Calculations on the (100) surface of Ti4Al (Imma) (6.6 Å film) with r²SCAN+D3(BJ) yield an electron work function of 4.31 eV.
With PBEsol, we obtain for the (100) surface of TaNbN2 (Imm2) (5.8 Å film) an electron work function of 4.89 eV.
With MGGAC, we obtain for the (111) Pd2Ni6N surface (No. 225) (16.9 Å slab) an electron work function of 5.25 eV.
Calculations on the (001) Sc6MnGa5 surface (No. 71) (6.9 Å slab) with r2SCAN yield an electron work function of 4.07 eV.
With HSE06, we obtain for a (001) film of Co3PtNi2 (about 10 Å thick, with Fe for the outermost Co) (remark: doubtful: the run may have ended in a false, metastable or unconverged electronic or spin state) an electron work function of 4.23 eV.
With rev-vdW-DF2, we obtain for the (111) PuRh3 surface (No. 221) (11.4 Å slab) an electron work function of 4.19 eV.
Calculations on the (101) Nb2VSi2 surface (No. 127) (12.4 Å slab) with PBEsol yield an electron work function of 4.03 eV.
Calculations on the (110) surface of CsRbAuP (Ama2) (12.2 Å film) with PBEsol yield an electron work function of 1.97 eV.
With r²SCAN+SOC, we obtain for the (110) surface of ZrAu2Ga (Fm-3m) (4.6 Å film) an electron work function of 4.34 eV.
With r²SCAN+rVV10, we obtain for the (001) TaNi6Cu5 surface (No. 10) (6.1 Å slab) an electron work function of 4.85 eV.
Calculations on a 2D form of TiNbSe (No. 129) (2 layers thick) with r²SCAN+rVV10 yield an electron work function of 4.43 eV.
With PBEsol, we obtain for the (110) surface of Mg3Au4Zn (P4/mmm) (11.5 Å film) an electron work function of 4.31 eV.
Calculations on a sheet of TaMn2S6 (C2/m) (2 layers) with rVV10 yield an electron work function of 5.58 eV.
Calculations on the (001) surface of YNiZn3 (P21/m) (13.0 Å film) with HISS yield an electron work function of 3.27 eV.
With HISS, we obtain for a 2D form of TaSn3S4Se4 (No. 6) (3 layers thick) (remark: doubtful) an electron work function of 5.53 eV.
Calculations on the (101) Zr4AuGa surface (No. 124) (8.4 Å slab) with HSE06 yield an electron work function of 3.59 eV.
Calculations on the (10-10) MgScAu2 surface (No. 194) (11.8 Å slab) with vdW-DF2 yield an electron work function of 3.79 eV.
With HSE06, we obtain for the (0001) Mg3Hf3Zr surface (No. 176) (9.9 Å slab) an electron work function of 4.09 eV.
With LDA, we obtain for the (11-20) MgB surface (No. 166) (4.7 Å slab) an electron work function of 3.96 eV.
Calculations on the (100) GdCu2Si2 surface (No. 139) (7.9 Å slab) with PBEsol yield an electron work function of 4.17 eV.
With HSE12s, we obtain for the (001) Ti4In2C surface (No. 141) (12.7 Å slab) an electron work function of 4.00 eV.
Calculations on the (010) surface of HfTaNiSi2 (C2/m) (3.8 Å film) with HSE06 yield an electron work function of 4.37 eV.
Calculations on the (100) ordered PdTe0.5SeS0.5 surface (No. 4) (18.3 Å slab) with rev-vdW-DF2 yield an electron work function of 4.37 eV.
With SCAN+rVV10, we obtain for the (010) CrSi2 surface (No. 70) (9.5 Å slab) (remark: doubtful) an electron work function of 4.70 eV. In experiments on CrSi2 (C40, P6222), the work function is 3.9 eV.